K₂BaGeSe₄ (I4̄2m, #121) by HSEsol -> energy of formation -1.28 eV/atom
BaBe₂(BO₃)₂ (C2/c, #15) by r2SCAN -> density 3.75 g/cm³, energy above competing phases 79 meV/atom, cohesive energy 6.43 eV/atom
Na₃W₂Mo₂O₁₂ (P4/mmm, #123) by r2SCAN -> volume 12.0 Å³/atom
Cs2BeSiO4 (F-43m) by HSE06 -> calculated least direct gap 7.43 eV
ZrCu₄Zn (F4̄3m, #216) by r2SCAN -> shear modulus 66 GPa, Young's modulus 172 GPa
MnVF₆ (R3̄, #148) by r²SCANh -> volume 13.2 Å³/atom
MoBr3 (Pmmn) by r²SCAN+rVV10 -> density 4.86 g/cm³, cohesive energy 3.38 eV/atom; vs experiment: MoBr3 (phase not stated): density 4.89 g/cm³
MnBr₂ (manganese(II) bromide) (C2/m, #12) by r²SCAN+U+rVV10 -> net moment 0.56 μB/atom
Mn₂O₂(SeO₄) (C2, #5) by r2SCAN -> volume 11.5 Å³/atom
CsCd₂Se₃ (C2, #5) by r²SCAN+rVV10 -> density 5.01 g/cm³, cohesive energy 2.79 eV/atom
Na₂Mg₂OS₂ (I4/mmm, #139) by r²SCAN+rVV10 -> energy of formation -1.86 eV/atom
double perovskite Cs₂NaScF₆ by r²SCAN, under hydrostatic pressure -> bulk modulus under hydrostatic pressure 41 GPa